Calculated properties

According to ωB97M-V//ωB97X-D3(BJ), the gas-phase protolysis Rh(EtCp)(chd) + HCOOH → Rh(HCOO)(chd) + EtCpH (EtCpH: 1-ethylcyclopentadiene, chd: 1,3-cyclohexadiene) (remark: this method missed its lab check on activation energies) has a H(TS) − H(separated reactants) at 298 K on the singlet (S = 0) surface of 115.5 kJ/mol.
At the r2SCAN-D4//ωB97X-D3(BJ) level, the gas-phase oxidative addition of CH₃OH to RuCl₂(CO)₂ to form RuH(CH₃O)Cl₂(CO)₂ (remark: the same calculation in ωB97M-V missed its lab check on activation energies) shows a H(TS) − H(separated reactants) at 298 K on the singlet (S = 0) surface of 103.1 kJ/mol.
At the PW6B95-D3(BJ)//ωB97X-D3(BJ) (ωB97X-V for some structures) level, the gas-phase protolysis Ru(CH3)Cp(CO)2 + HCl → Ru(CH3)Cl(CO)2 + CpH (remark: the same calculation in ωB97M-V missed its lab check on activation energies; part of the path wasn't followed, so the barrier may be higher) shows a H(TS) − H(separated reactants) at 298 K on the singlet (S = 0) surface of 122.6 kJ/mol.
According to PW6B95-D3(BJ)//ωB97X-D3(BJ), the gas-phase ligand-exchange reaction SiH₂(CH₃)₂ + AlH₃ → SiH₃CH₃ + AlH₂(CH₃) (remark: not checked against measurements) has a H(TS) − H(separated reactants) at 298 K on the singlet (S = 0) surface of 72.2 kJ/mol.
At the r2SCAN-D4//ωB97X-D3(BJ) level, the gas-phase ligand exchange ReF6 + Al(C2H5)3 → Re(C2H5)F5 + Al(C2H5)2F (remark: not checked against measurements; strong spin-orbit coupling is left out) shows an enthalpy of the doublet transition state relative to the separated reactants at 298 K of -16.8 kJ/mol.
According to ωB97M-V//ωB97X-D3(BJ), the gas-phase proton-transfer reaction Rh(CH₃O)₂Cl + CH₃OH → Rh(CH₃O)₃ + HCl (remark: this method missed its lab check on activation energies; the saddle lies below the separated products) has a H(TS) − H(separated reactants) at 298 K on the singlet (S = 0) surface of 42.4 kJ/mol.
According to r2SCAN-D4//ωB97X-D3(BJ), the gas-phase oxidative addition of H₂O to Ru(CH₂CHCHCH₂)(CO)₂ to form RuH(CH₂CHCHCH₂)(OH)(CO)₂ (remark: the same calculation in ωB97M-V missed its lab check on activation energies; part of the path wasn't followed, so the barrier may be higher) has a H(TS) − H(separated reactants) at 298 K on the singlet (S = 0) surface of 84.5 kJ/mol.
At the r2SCAN-D4//ωB97X-D3(BJ) level, the gas-phase ligand-exchange reaction WH₂Br₃ + SiH₄ → WH₃Br₂ + SiH₃Br (remark: not checked against measurements; strong spin-orbit coupling is left out) shows an enthalpy of the doublet transition state relative to the separated reactants at 298 K of 60.7 kJ/mol.
According to ωB97M-V//ωB97X-D3(BJ), the silyl-transfer reaction BBr₃ + Si₂Cl₆ → BBr₂SiCl₃ + SiBrCl₃ in the gas phase (remark: not checked against measurements) has a H(TS) − H(separated reactants) at 298 K on the singlet (S = 0) surface of 231.5 kJ/mol.
At the CCSD(T)//ωB97X-D3(BJ) level, the gas-phase ligand-exchange reaction SiHCl(CH₃)₂ + SiH₄ → SiH₂ClCH₃ + SiH₃CH₃ (remark: not checked against measurements) shows a H(TS) − H(separated reactants) at 298 K on the singlet (S = 0) surface of 281.9 kJ/mol.
At the PW6B95-D3(BJ)//ωB97X-D3(BJ) level, the gas-phase insertion pathway from SiBr₄ + SiHCl to SiHBrClSiBr₃ (remark: the same calculation in ωB97M-V missed its lab check on activation energies) shows a H(TS) − H(separated reactants) at 298 K on the singlet (S = 0) surface of -7.7 kJ/mol.
At the PBE0-D3(BJ)//ωB97X-D3(BJ) level, the gas-phase ligand exchange Co(acac)2 + Si2H6 → CoH(acac) + CH3C(O)CHC(CH3)OSiH2SiH3 (acac: acetylacetonate) (remark: not checked against measurements; the saddle lies below the separated products) shows an enthalpy of activation at 298 K relative to the separated reactants on the quartet path of 72.6 kJ/mol.
According to PBE0-D3(BJ)//ωB97X-D3(BJ), the gas-phase reaction of ZrF₄ with CH₃CH(CH₃)OH to form Zr(CH₃CH(CH₃)O)F₃ by proton transfer and HF elimination (remark: the same calculation in ωB97M-V missed its lab check on activation energies; the saddle lies below the separated products) has a H(TS) − H(separated reactants) at 298 K on the singlet (S = 0) surface of -11.3 kJ/mol.
According to PBE0-D3(BJ)//ωB97X-D3(BJ), the gas-phase proton-transfer reaction Al(CH₃)F₂ + HF → AlF₃ + CH₄ (remark: the same calculation in ωB97M-V missed its lab check on activation energies) has a H(TS) − H(separated reactants) at 298 K on the singlet (S = 0) surface of -28.4 kJ/mol.
According to r2SCAN-D4//ωB97X-D3(BJ), the gas-phase ligand exchange InH(CH3)2 + SiH4 → InH2(CH3) + SiH3CH3 (remark: not checked against measurements) has a H(TS) − H(separated reactants) at 298 K on the singlet (S = 0) surface of 110.4 kJ/mol.
According to CCSD(T)//ωB97X-D3(BJ), the gas-phase proton-transfer reaction WOCl₂I₂ + HI → WOClI₃ + HCl (remark: the same calculation in ωB97M-V missed its lab check on activation energies; its basis overbinds saddles with such heavy atoms, so the barrier is probably too low) has a H(TS) − H(separated reactants) at 298 K on the singlet (S = 0) surface of 35.9 kJ/mol.
According to PW6B95-D3(BJ)//ωB97X-D3(BJ), the gas-phase proton-transfer reaction Al(CH₃)₂Cl + HBr → Al(CH₃)BrCl + CH₄ (remark: the same calculation in ωB97M-V missed its lab check on activation energies) has a H(TS) − H(separated reactants) at 298 K on the singlet (S = 0) surface of 2.5 kJ/mol.
According to PW6B95-D3(BJ)//ωB97X-D3(BJ), the gas-phase proton-transfer reaction SnCl₄ + CH₃CH₂OH → Sn(CH₃CH₂O)Cl₃ + HCl (remark: the same calculation in ωB97M-V missed its lab check on activation energies; the saddle lies below the separated products) has a H(TS) − H(separated reactants) at 298 K on the singlet (S = 0) surface of 43.5 kJ/mol.
According to PW6B95-D3(BJ)//ωB97X-D3(BJ), the gas-phase abstraction Cu(CH3NC(CH3)NCH3) + CH₃ → Cu(CH₃NC(CH₃)NCH₂) + CH₄ (Me-amd: N,N'-dimethylacetamidinate) (remark: the same calculation in ωB97M-V missed its lab check on activation energies) has an enthalpy of the doublet transition state relative to the separated reactants at 298 K of -38.6 kJ/mol.
At the r2SCAN-D4//ωB97X-D3(BJ) level, the gas-phase oxidative addition TaHCp2 + Si2H6 → TaH(SiH3)2Cp2 (remark: the same calculation in ωB97M-V missed its lab check on activation energies; spin-contaminated; strong spin-orbit coupling is left out) shows a H(TS) − H(separated reactants) at 298 K on the singlet (S = 0) surface of 28.1 kJ/mol.
According to PW6B95-D3(BJ)//ωB97X-D3(BJ), the gas-phase proton-transfer reaction SiBr₃F + HF → SiBr₂F₂ + HBr (remark: the same calculation in ωB97M-V missed its lab check on activation energies) has a H(TS) − H(separated reactants) at 298 K on the singlet (S = 0) surface of 104.5 kJ/mol.
At the ωB97M-V//ωB97X-D3(BJ) level, the gas-phase proton-transfer reaction Ti(CH₃)Cl₃ + HI → Ti(CH₃)Cl₂I + HCl (remark: this method missed its lab check on activation energies) shows a H(TS) − H(separated reactants) at 298 K on the singlet (S = 0) surface of 62.9 kJ/mol.
At the PW6B95-D3(BJ)//ωB97X-D3(BJ) level, the gas-phase proton-transfer reaction Ga(C₂H₅)₂Cl + HCl → Ga(C₂H₅)Cl₂ + C₂H₆ (remark: the same calculation in ωB97M-V missed its lab check on activation energies) shows a H(TS) − H(separated reactants) at 298 K on the singlet (S = 0) surface of 32.1 kJ/mol.
At the PW6B95-D3(BJ)//ωB97X-D3(BJ) (ωB97X-V for some structures) level, the gas-phase ligand-exchange reaction WHBr₄ + SiH₄ → WH₂Br₃ + SiH₃Br (remark: not checked against measurements; strong spin-orbit coupling is left out) shows an enthalpy of the doublet transition state relative to the separated reactants at 298 K of 39.5 kJ/mol.
At the PW6B95-D3(BJ)//ωB97X-D3(BJ) level, the gas-phase proton-transfer reaction Ta(CH₃O)₃(OH)₂ + H₂O → Ta(CH₃O)₂(OH)₃ + CH₃OH (remark: the same calculation in ωB97M-V missed its lab check on activation energies; the saddle lies below the separated products) shows a H(TS) − H(separated reactants) at 298 K on the singlet (S = 0) surface of -9.6 kJ/mol.
At the r2SCAN-D4//ωB97X-D3(BJ) level, the gas-phase proton-transfer reaction AlFI₂ + HI → AlI₃ + HF (remark: the same calculation in ωB97M-V missed its lab check on activation energies; the saddle lies below the separated products) shows a H(TS) − H(separated reactants) at 298 K on the singlet (S = 0) surface of -9.4 kJ/mol.
According to ωB97M-V//ωB97X-D3(BJ), the gas-phase ligand exchange SiH2I2 + SiH2I2 → SiHI3 + SiH3I (remark: not checked against measurements) has a H(TS) − H(separated reactants) at 298 K on the singlet (S = 0) surface of 169.5 kJ/mol.
At the PW6B95-D3(BJ)//ωB97X-D3(BJ) level, the gas-phase proton-transfer reaction GeCl₃OH + H₂O → GeCl₂(OH)₂ + HCl (remark: the same calculation in ωB97M-V missed its lab check on activation energies) shows a H(TS) − H(separated reactants) at 298 K on the singlet (S = 0) surface of 67.8 kJ/mol.
At the ωB97M-V//ωB97X-D3(BJ) level, the gas-phase abstraction Ir(EtCp)(CO)2 + O → Ir(cyclo[C(CHCH3)CHCHCHCH])(CO)2 + OH (remark: this method missed its lab check on activation energies) shows an enthalpy of activation at 298 K (triplet pathway, from separated reactants) of -29.0 kJ/mol.
At the CCSD(T)//ωB97X-D3(BJ) level, the gas-phase proton-transfer reaction WO(CH₃O)F₃ + CH₃OH → WO(CH₃O)₂F₂ + HF (remark: the same calculation in ωB97M-V missed its lab check on activation energies; the saddle lies below the separated products; its basis overbinds saddles with such heavy atoms, so the barrier is probably too low) shows a H(TS) − H(separated reactants) at 298 K on the singlet (S = 0) surface of -17.2 kJ/mol.
According to PW6B95-D3(BJ)//ωB97X-D3(BJ), the gas-phase protolysis of the vanadium complex V(N(CH₃)₂)4 by HCOOH to give V(N(CH₃)₂)3(HCOO) + HN(CH₃)₂ (remark: the same calculation in ωB97M-V missed its lab check on activation energies) has an enthalpy of the doublet transition state relative to the separated reactants at 298 K of -32.0 kJ/mol.
According to PBE0-D3(BJ)//ωB97X-D3(BJ), the gas-phase proton-transfer reaction TaBr₅ + CH₃CH₂OH → Ta(CH₃CH₂O)Br₄ + HBr (remark: the same calculation in ωB97M-V missed its lab check on activation energies) has a H(TS) − H(separated reactants) at 298 K on the singlet (S = 0) surface of -14.3 kJ/mol.